| Compound | Space group | Case | Functional | Result |
|---|---|---|---|---|
| NaAuBr3 | C2/m | +1.12% shear strain between [001] and [010] | PET-MAD-S 1.6 (machine-learned potential) | E_strain 0.082 meV atom⁻¹; shear stress σ_s 0.067 GPa |
| MgZnSiO4 | I212121 | +1.5% uniaxial strain along [010], other dimensions held | rigid-ion Morse (force field) | E_strain 1.129 meV atom⁻¹; tension-positive uniaxial stress 2.094 GPa |
| zinc-blende GaN | F-43m | +0.75% uniaxial strain along [001] | GFN1-xTB (tight binding) | E_strain 0.231 meV atom⁻¹; tension-positive uniaxial stress 0.757 GPa |
| SnO | - | 2D form, +1.5% biaxial strain in its plane | PBEsol | E_strain 3.705 meV atom⁻¹; average in-plane stress (tensile positive) 1.016 N/m |
| SnGeTe2 | P4/mmm | -1% biaxial strain in the (100) plane | PBE | E_strain 1.353 meV atom⁻¹; ⟨σ_∥⟩ (tension positive) -0.791 GPa |
| ordered Ge2.5Si0.5N4 | F-43m | +3% uniaxial strain along [111] | PBEsol | E_strain 13.95 meV atom⁻¹; tension-positive uniaxial stress 15.32 GPa |
| Li4AsH | I41/a | -2.25% uniaxial strain along [001] | PET-MAD-S 1.6+D3(BJ) (machine-learned potential) | E_strain 1.621 meV atom⁻¹; tension-positive uniaxial stress -1.551 GPa |
| PdNi | P-3m1 | -1% biaxial strain in the (0001) plane | MEAM (force field) | E_strain 3.155 meV atom⁻¹; ⟨σ_∥⟩ (tension positive) -3.976 GPa |
| Hf2TiN3 | I4/mmm | +1.5% shear strain between [110] and [001] | PET-OMat-S (machine-learned potential) | E_strain 0.905 meV atom⁻¹; shear stress σ_s 1.714 GPa |
| In3GaTe2Se2 | P3m1 | +3% biaxial strain in the (0001) plane, other dimensions held | PBE+D3(BJ) | E_strain 12.34 meV atom⁻¹; ⟨σ_∥⟩ (tension positive) 2.065 GPa |
| ordered HgS0.8Te0.2 | I-4m2 | +1% biaxial strain in the (100) plane | r²SCAN | E_strain 1.240 meV atom⁻¹; ⟨σ_∥⟩ (tension positive) 0.736 GPa |
| MgLu2S4 | Fd-3m | +3.6% biaxial strain in the (001) plane, other dimensions held | PET-OMat-S (machine-learned potential) | E_strain 25.86 meV atom⁻¹; ⟨σ_∥⟩ (tension positive) 4.508 GPa |
| InPS4 | I-4 | +1% biaxial strain in the (001) plane | SevenNet-0 (machine-learned potential) | E_strain 0.196 meV atom⁻¹; ⟨σ_∥⟩ (tension positive) 0.117 GPa |
| HfZrTi2O8 | C222 | +3.6% uniaxial strain along [001] | PBEsol | E_strain 6.992 meV atom⁻¹; tension-positive uniaxial stress 5.106 GPa |
| rutile TiO2 | P42/mnm | +1% biaxial strain in the (001) plane | GFN1-xTB (tight binding) | E_strain 1.308 meV atom⁻¹; ⟨σ_∥⟩ (tension positive) 2.250 GPa |
| Ba2TiSnO6 | P4/mmm | +2% biaxial strain in the (110) plane, other dimensions held | PBEsol | E_strain 11.48 meV atom⁻¹; ⟨σ_∥⟩ (tension positive) 6.968 GPa |